formula & symmetry & method & remark & formation energy from the elements [eV/atom] \\
\hline
La$_{6}$As$_{3}$PSe$_{2}$ & C2/m, no. 12 & DFT-r2SCAN & - & -2.0 \\
ScGe$_{2}$BiTe$_{5}$ & P3m1, no. 156 & r²SCAN+rVV10 & - & -0.5 \\
Ta5WMo4 & P4/mmm & DFT-PBEsol & - & -0.2 \\
CuFe$_{4}$Hf$_{5}$ & P4/mmm, no. 123 & PET-OMat-S (machine-learned potential) & - & -0.3 \\
Ti3Co5 & Cmmm & DFT-r2SCAN & doubtful: it includes the strain energy of another functional's geometry & -0.3 \\
TlRuCrO6 & P312 & DFT-PBEsol & doubtful & -1.2 \\
BeLi$_{2}$SiTe$_{4}$ & P1, no. 1 & DFT-PBEsol & - & -0.4 \\
NiCo$_{6}$Ru & P4/mmm, no. 123 & DFT-PBEsol & - & 0.1 \\